Computed values

a-Si0.9Sc0.1O1.95 on a GaN substrate; dielectric-dependent PBE0 (remark: a learned potential made the glass); calculated insulator gap: 9.13 eV
a-BO1.09N0.27 on a GaN substrate; dielectric-dependent PBE0 (remark: a learned potential made the glass); calculated insulator gap: 8.37 eV
amorphous La0.9Hf0.1O1.55 on 4H-SiC; dielectric-dependent PBE0 (remark: a learned potential made the glass); calculated insulator gap: 5.16 eV
a-Ti0.9Al0.1O1.95 on a GaN substrate; dielectric-dependent PBE0 (remark: a learned potential made the glass); calculated insulator gap: 4.75 eV
amorphous Al0.6Si0.4O1.24N0.31 on GaN; dielectric-dependent PBE0 (remark: a learned potential made the glass); calculated insulator gap: 6.67 eV
a-Be0.6Ta0.4O1.6 on a GaN substrate; dielectric-dependent PBE0 (remark: a learned potential made the glass); calculated insulator gap: 6.22 eV
a-Al0.9Sn0.1O1.55 on a GaN substrate; dielectric-dependent PBE0 (remark: a learned potential made the glass); calculated insulator gap: 6.03 eV
a-Ga0.7Al0.3O1.5 on a 4H-SiC substrate; dielectric-dependent PBE0 (remark: a learned potential made the glass); calculated insulator gap: 5.38 eV